{"formula": "GaSr4Si3", "sg": "Pmm2, No. 25", "case": "Al(Ga), 1 out of 4", "xc": "DFT (r2SCAN)", "energy of substitution [eV]": 0.5}
{"formula": "tetragonal lead titanium oxide", "case": "Ag(Ti), 1 out of 8", "xc": "r2SCAN+rVV10", "energy of substitution [eV]": 11.8}
{"formula": "FePt2Ni9", "sg": "P4/mmm", "case": "Co substituting for Pt, 1 in 8", "xc": "DFT-PBEsol", "energy of substitution [eV]": 0.4}
{"formula": "monocalcium silicate-walstromite", "case": "Cu(Ca) (site 3 of 3), 1 out of 6", "xc": "DFT-PBEsol", "energy of substitution [eV]": 6.8}
{"formula": "BaSi4O9", "sg": "P-6c2", "case": "Ge substituting for Si (6-fold site), 1 in 8", "xc": "SevenNet-0+D3(BJ) (machine-learned potential)", "energy of substitution [eV]": 2.9}
{"formula": "stannite CZGeS", "case": "O(S), 1 out of 16", "xc": "r2SCAN+rVV10", "energy of substitution [eV]": -0.6}
{"formula": "zeta′-SnAu5", "case": "Rh(Sn), 1 out of 4", "xc": "PET-OMAD-S (machine-learned potential)", "energy of substitution [eV]": 0.9}
{"formula": "Cu3NiPd4", "sg": "P4/mmm, No. 123", "case": "Li(Cu) (site 2 of 3), 1 out of 12", "xc": "PET-OMat-S (machine-learned potential)", "energy of substitution [eV]": -0.8}